Calculated properties

An In atom (bonded to 5 O and 1 H; to 6 O without the defect; 1.95 Å from the defect) at interstitial H (charge -1; as H on metal; nearest metals Zn at 1.8 Å, In at 1.9 Å, Ga at 2.6 Å, Zn at 2.7 Å and Ga at 3.4 Å) in amorphous InGaZnO₄ with a low mass density of 5.53 g cm⁻³ was studied in r2SCAN (remark: not checked against measurements; a learned potential made the glass; usually not the lowest form at this charge; without the cell's charged background, about 0.2 eV higher per unit of positive charge; with the core hole its sign may differ), where its In 1s XPS binding energy shift (initial-state approximation) referenced to the mean of all In sites in the defect-free film equals -0.09 eV and its ΔEB(In 1s, initial state) with respect to the same site in the defect-free cell equals -0.14 eV.